Simulation summary

At the harmonic transition-state theory on rev-vdW-DF2 level, the reaction Ir(C2H4)2(Cp)* → Ir(C2H4)(Cp)* + C2H4* on Ir(111) precovered with 5.0 O per nm² (slab area 1.61 × 10⁻¹⁴ cm² per cell) (remark: this method missed its lab check on clean surfaces' barriers; any barrier to entering the layer is left out; may be too fast, as any rise to the separated fragments isn't counted) shows a base-10 logarithm of the reaction probability per incident gas molecule at 300 °C, if not blocked by the layer of -5.3. At the harmonic transition-state theory on RPBE//rev-vdW-DF2 level, the reaction Rh(MeCp)(chd)* → Rh(MeCp)* + chd* on Rh(211) precovered with 11.2 H per nm² (1.78 nm² cell, chd: 1,3-cyclohexadiene) (remark: DFT didn't follow the whole path; an earlier saddle may be higher; may be too fast, as any rise to the separated fragments isn't counted) shows a base-10 logarithm of the reaction probability per incident gas molecule at 300 °C, if not blocked by the layer of -22.6. At the harmonic transition-state theory on RPBE//rev-vdW-DF2 level, the reaction AlCpI2* → AlI2* + (Cp)* on Al-terminated NiAl(100) shows a base-10 logarithm of the reactive sticking coefficient at 300 °C of 0.0. At the harmonic transition-state theory on rev-vdW-DF2 level, the surface reaction (CH3)2NNH2(ads) → N(CH3)2(ads) + NH2(ads) on NH-covered Ru(0001) (9.8 NH per nm²) (1.02 nm² surface supercell) (remark: this method missed its lab check on clean surfaces' barriers; the layer rearranges into a higher form than its reference, and a lower one may exist; any barrier to entering the layer is left out; may be too fast, as any rise to the separated fragments isn't counted) shows a base-10 logarithm of the reaction probability per incident gas molecule at 300 °C, if not blocked by the layer of -6.0. According to harmonic transition-state theory on rev-vdW-DF2, the dissociation of adsorbed MoO<sub>2</sub>I<sub>2</sub> into adsorbed MoO<sub>2</sub>I and I on O-precovered Mo(321) (10.8 O atoms per nm²) (slab area 1.11 × 10⁻¹⁴ cm² per cell) (remark: this method missed its lab check on clean surfaces' barriers; the layer rearranges into a higher form than its reference, and a lower one may exist; may be too fast, as any rise to the separated fragments isn't counted) has a base-10 logarithm of the reaction probability per incident gas molecule at 300 °C, if not blocked by the layer of 0.0.